Calculated properties

BaDy2MnO5 (Pnma), at 600 K / r²SCAN+U / median free path ℓ of the phonons that carry heat: 19 nm / median v_g (heat carriers): 2.6 km s⁻¹ / median relaxation time τ of the heat carriers: 5.7 ps
tetragonal intermetallic RuGa3 (P4_2/mnm, No. 136), evaluated at temperature T = 600 K / r2SCAN / median free path ℓ of the phonons that carry heat: 24 nm / median v_g (heat carriers): 2.5 km s⁻¹ / median relaxation time τ of the heat carriers: 7.6 ps
hexagonal Zn2In2S5 (zinc indium sulfide) (P6_3mc, No. 186), evaluated at temperature T = 600 K / r²SCAN+rVV10 / median free path ℓ of the phonons that carry heat: 13 nm / median v_g (heat carriers): 2.1 km s⁻¹ / median relaxation time τ of the heat carriers: 5.9 ps
monoclinic PtSnSe4 (platinum tin selenide) (P2/m, No. 10), evaluated at temperature T = 600 K / r²SCAN+rVV10 / median free path ℓ of the phonons that carry heat: 29 nm / median v_g (heat carriers): 2.3 km s⁻¹ / median relaxation time τ of the heat carriers: 11 ps